{"formula": "O vacancy with added H and OH near the interface of SiO2 on Si(001) (model 3)", "case": "0.3 Å from interface 1 on the Si side", "xc": "HSE06", "remark": "one site in one model; a lower structure may be missing; not checked against measurements", "binding energy (positive if bound) relative to a free H atom and a free OH radical (charge 0 before and after) [eV]": 6.40, "binding energy (positive if bound) relative to a free H atom and a free OH radical (Fermi level at the VBM of Si) [eV]": 6.40, "binding energy (positive if bound) relative to a free H atom and a free OH radical (Fermi level at mid-gap of Si) [eV]": 6.40, "binding energy (positive if bound) relative to a free H atom and a free OH radical (Fermi level at the CBM of Si) [eV]": 6.40}
{"formula": "regular Si-Si bond with added H and OH near the interface of SiO2 on Si0.5Ge0.5(001) strained to Si", "case": "at a depth of 1.6 Å in the Si₀.₅Ge₀.₅ from interface 1", "xc": "r²SCAN", "remark": "one site in one model; a lower structure may be missing; its rebonding leaves an atom further out short of a bond; its depth differs with its charge; not checked against measurements", "binding energy (positive if bound) relative to a free H atom and a free OH radical (charge +1 before and after) [eV]": 6.33}